Calculated properties

Formula & Space group & Case & Method & Result \\
\hline
intermetallic WMoIrAg & - & slab cut parallel to the (001) plane, about 10 Å thick (on the ordered crystal's own axes), with Ta for the outermost Mo & DFT (LDA) & near-Fermi-level density of states (DOS, window half-width ≈ 0.2 eV) 0.684 states/eV per atom \\
Ba2PdCuP2 (barium palladium copper phosphide) & P-6m2, No. 187 & - & SevenNet-0 (machine-learned potential) & B0 60 GPa \\
HfPdSi & Pnma & Ta substituting for Hf, 1 in 16 & DFT (r2SCAN) & length of lattice vector a 6.555 Å; b lattice parameter 3.867 Å; lattice parameter c 7.550 Å; doped-site bond distance d_avg, averaged over the 15 nearest neighbours 3.015 Å; ΔV/V (per-atom volumes) -0.479 % \\
SnSi5CGe5 & Cm, No. 8 & point defect Ge_Si× (site 5 of 5), 36-atom cell & GFN1-xTB (tight binding) & near-Fermi-level density of states (DOS, window half-width ≈ 0.4 eV) 0.135 states/eV per atom \\
NaLuRuH6 (sodium lutetium ruthenium hydride) & F-43m, No. 216 & point defect Sc_Lu, 1 in 4 & DFT (r2SCAN) & length of lattice vector a 6.848 Å; doped-site bond distance d_avg, averaged over the 12 nearest neighbours 2.391 Å; ΔV/V (per-atom volumes) -1.666 % \\
Hf4Fe2PdPtSb4 & I-4, No. 82 & - & DFT (LDA) & calculated electronic band gap 0.96 eV \\
RuNiGe4 (ruthenium nickel germanide) & Fmmm, No. 69 & - & hybrid DFT (HSE06) & near-Fermi-level density of states (DOS, window half-width ≈ 0.4 eV) 0.320 states/eV per atom \\
intermetallic Sr4PdAu3 & Pmm2, No. 25 & - & MACE-MPA-0 (machine-learned potential) & V/N 29.8 A^3/atom \\